a-InGaZnO₄ (cooling rate 3 K/ps), Zn atom (with a share of the trapped electrons; neighbours O at 1.97, 1.98 and 1.99 Å; nearest metal In at 2.58 Å; 1.99 Å from the defect) at an O vacancy (charge 0; the missing O was bonded to 1 In, 1 Ga and 1 Zn; nearest metals In at 1.7 Å, Zn at 2.0 Å, Ga at 2.1 Å, Zn at 2.8 Å and Ga at 3.1 Å) | LAK ΔSCF on r2SCAN geometries (remark: not checked against measurements; a learned potential made the glass; it may ionize in a larger cell) | E_B(Zn 2p) − ⟨E_B(Zn 2p, defect-free film)⟩ -0.40 eV